Formula; Symmetry; Case; Theory; Remark; Result
single Al adatom on free-standing monolayer h-BN with an H-terminated six-atom ring vacancy (6 rim atoms, one H each); -; adsorbed state, 72-atom supercell of the sheet; r2SCAN+rVV10; -; "energy of the highest occupied state referenced to the atom-side vacuum level -3.85 eV; energy of the lowest unoccupied state referenced to the atom-side vacuum level -2.42 eV"
HfI4 on clean Ta-terminated θ-TaN(0001); -; molecularly adsorbed at 1.12 per nm²; r2SCAN+rVV10; "this method missed its lab check; partly dissociated, with a bond stretched by over 18%; the surface is metastable, as it has a lower form"; ΔE_ads (negative means binding) -6.30 eV
Ta(110) at a terrace loading of 3.3 Br/nm²; -; etch step *TaBr3 + *Br → TaBr4(g) (the Ta is an adatom, and takes Br from the terrace), surface unit cell of 1.23 nm²; r2SCAN+rVV10; "not checked against measurements; its electronic state is in doubt; the open-shell product is less sure"; reaction energy of the product desorption step 5.19 eV
gas-phase reaction ZnH(NiPr2) → ZnH2 + iPrN=CMe2; -; -; transition-state theory on r2SCAN-D4//PBE0-D3(BJ); not checked against measurements; "lg(k∞/s⁻¹) at T = 200 °C -3.1; lg(k∞/s⁻¹) at T = 300 °C -0.2; lg(k∞/s⁻¹) at T = 400 °C 1.9"
splitting of Ru(CH2CHCHCH2)(CO)3* into co-products Ru(CH2CHCHCH2)(CO)2* and CO* on the (0001) face of ruthenium; -; -; optB88-vdW//rev-vdW-DF2; this method puts whole depositions too far uphill; ΔEr (each adsorbed species calculated separately) 0.03 eV
gamma-InSe; R3m; H(Se), substitutional site 3a, coordination number 3 with In ligands, mean bond length at the site 2.65 Å; HSE06; this method missed its lab check; "(+1/−1) CTL above the VBM 0.75 eV; (+1/−1) CTL below the CBM 0.41 eV"
aq. reaction producing H2O + GeF3(OSiH3) from H2O2 + GeF3(SiH3); -; undissociated solutes at 1 mol L⁻¹ in pure water, no explicit solvent molecules; DLPNO-CCSD(T)/CBS//B3LYP-D4 plus ωB97M-V/SMD solvation; checked against only a few measurements; reaction Gibbs energy ΔrG at 25 °C -413.7 kJ mol⁻¹
AlAs; -; Ge(Al); HSE06; this method missed its lab check on levels; photoluminescence linewidth at 300 K for recombination of a valence-band hole with the defect in charge state 0 0.28 eV
self-trapped holes (a peroxide at charge +2) in amorphous InGaZnO4 of low density (5.24 g/cm³); -; on atoms within a few Å of an O site at the top of the valence band, originally bonded to Ga at 1.88 Å, Zn at 1.94 Å, In at 2.01 Å, Fermi level at the conduction band minimum, against the perfect film; DD-PBE0; "a learned potential made the glass; not checked against measurements, and a related check on crystals missed; one site in one model"; charged-state formation energy (q = +2) 4.77 eV
low quartz (SiO2); -; H(i)–C(O) center, charge -1, C1 symmetry, local vibrational mode: the highest of 2, mainly a stretch of C-H; r²SCAN; -; "change in harmonic wavenumber upon deuteration at the defect's H site -850.2 cm^-1; harmonic isotopic frequency ratio ω_H/ωD (D substituted for the H atom of the defect) 1.364; Δω_harm (¹²C→¹³C at defect C) -8.9 cm^-1"
the gas-phase reaction GeF3(OH) → GeF2(OH) + F; -; -; ωB97M-V//PBE0-D3(BJ); -; "enthalpy of bond dissociation at 298 K 514.5 kJ mol⁻¹; Gibbs energy change on reaction at 298 K and 1 bar 471 kJ mol⁻¹; Gibbs energy change on reaction at 500 K and 1 bar 440 kJ mol⁻¹; Gibbs energy change on reaction at 700 K and 1 bar 410 kJ mol⁻¹"
gas-phase reaction Al(CH3CH(CH3)O)(CH3)2 + cyclo[OSiH2OSiH2] → Al(OSiH2OSiH2CH3)(CH3CH(CH3)O)(CH3); -; "second reactant: a molecular model of a siloxane ring of two Si; surface modeled: silica"; r2SCAN-D4//ωB97X-D3(BJ); "not checked against measurements; the new group bends back onto the metal, which a surface may not allow"; ΔH of reaction at 298 K -201.2 kJ mol⁻¹
dissociative electron attachment to gas-phase YBr3 yielding YBr2⁻ + Br; -; -; r2SCAN-D4//ωB97X-D3(BJ); not checked against measurements; thermodynamic energy threshold E_thr at 0 K 3.42 eV
gaseous PtF; -; name: platinum monofluoride; PBE0-D3(BJ)//ωB97X-D3(BJ); "not checked against measurements; includes a large, rough spin-orbit shift; a ground state's spin is unsure"; adiabatic ionization potential 9.85 eV
SnF4(001); -; reaction Sn* + 4 F* + 4 Al(CH3)3(g) → Sn vacancy + Sn(CH3)4(g) + 4 AlF(CH3)2(g) at a top Sn atom (originally bonded to 6 F), 1.65 nm² cell; rev-vdW-DF2//r2SCAN+rVV10; r2SCAN+rVV10 missed its lab check on which materials etch; ΔE_overall per atom removed -2.11 eV
unimolecular decomposition of VCl2(g) to VCl(g) and Cl(g); -; -; PBE0-D3(BJ)//ωB97X-D3(BJ); not checked against measurements; D_0 4.71 eV
cubic Cu; Fm-3m; Mn solute atom at the (111) surface, substitutional Mn in the topmost Cu layer midway between close-packed steps (type B, triangular microfacet), Mn–Mn spacing 7.6 Å in the step direction, unreconstructed vicinal (332) with 11.7 Å terraces; PBEsol; -; "Δz above the unrelaxed top layer of the terrace 0.11 angstrom; minimum Mn-Cu distance 2.53 angstrom"
cubic NiAl; Pm-3m; unsupported (111) film with a thickness of 1.07 nm, made, conduction along [1-21] at 300 K, ordered array of 7.1 chlorine adatoms per nm² on the upper face of 13 atomic layers ending in aluminum on both sides; RPBE on rescaled r2SCAN geometries; not checked against measurements; "ballistic-limit G/W 9.61 G₀/nm; area-normalized ballistic conductance 0.681 ×10¹⁵ S/m²; (G_bal/A)/(G_bal/A)_bulk 0.671; ratio of electrical conductivity to that of the bulk for a common constant relaxation time 0.547; G_bal/G_bal,clean along the same crystal direction 0.971"
isolated Y⁰–Pb⁰ atom pair; -; putative electronic ground state; scalar-relativistic r2SCAN; -; "HOMO energy at 0.35 Å -3.53 eV; HOMO energy at 0.4 Å -2.37 eV; HOMO energy at 0.45 Å -3.05 eV; HOMO energy at 0.5 Å -3.32 eV; HOMO energy at 0.6 Å -3.76 eV; HOMO energy at 0.7 Å -4.34 eV"
4H-SiC; -; H(i)–Mg(Si) center, 4H polytype, charge -1, on the Si site with 4 C at 1.88 to 1.89 Å, atom: C with 1 H at 1.09 Å, 3 Si at 1.87 to 1.88 Å and 1 Mg at 2.55 Å, 1.1 Å from the defect; HSE06 ΔSCF on r2SCAN geometries; "such values missed their lab check; it made C-H's shift too negative"; "ΔEB(C 1s) relative to the same site in the perfect lattice 0.03 eV; C 1s core-level binding energy shift relative to the average over C sites in the perfect crystal 0.06 eV"
loss of one F atom from adsorbed SiF3I to the surface, forming SiF2I* and F*, on Si-terminated TaSi2(10-12); -; -; RPBE//rev-vdW-DF2; a lower path, on which other bonds change too, may exist; saddle-point energy with respect to the gaseous reactant 1.25 eV
amorphous Si3N4 surface with 4.3 NH2 and 4.3 NH groups per nm²; -; reacted SiF4 (split into F3Si (on N) and F (on Si)), adsorbed at an areal density of 0.86/nm²; r2SCAN on r2SCAN+rVV10 geometries; "one small patch, and a learned potential made the glass; the surface is metastable, as it has a lower form; other products may be lower"; adsorbate-induced vacuum level shift relative to the adsorbate-free surface 0.93 eV
ZrO2 (polar orthorhombic Pca2₁) doped with Sc on 6.25% of the cation sublattice and charge-balanced by vacancies on 1.56% of O sites; -; (001) film, 0% biaxial strain, Zr30Sc2O63 SQS cell, homogeneous polarization switching with polar and spacer layers interchanged; r2SCAN+rVV10; -; "transition-state cell volume normalised by the number of cation sites 33.91 Å^3; computed E_gap (at the transition state) 4.24 eV"
OSG (SiCOH) with one methyl group per three Si atoms (modeled as Si30C10O55H30); -; reaction Si-O + H2O → Si-OH + H-O of one molecule with one Si-O bond, single typical site: bond length 1.6 Å, Si under attack with 4 O neighbors, departing O with 2 Si neighbors and a bond angle of 164°; PBE0-D3(BJ) on r2SCAN+rVV10 geometries; the glass is a bond-switching model; "computed band gap at Γ of the host cell before the molecule is added 8.00 eV; computed HOMO–LUMO gap of the reactant-complex cell at Γ 7.90 eV; computed zone-centre energy gap of the cell at the product geometry 7.83 eV"